Simulation summary

## pristine rhenium (0001) substrate, surface Re atom (bonded to 12 Re; 2.1 Å below the surface's top heavy atom; one of 16 alike)
RPBE ΔSCF on r2SCAN+rVV10 geometries results
Re 4f7/2 core-level binding energy relative to E_F (calibrated against one experimental peak): 40.34 eV
binding energy offset of the rhenium 4f7/2 photoemission peak from the substrate's own peak: -0.10 eV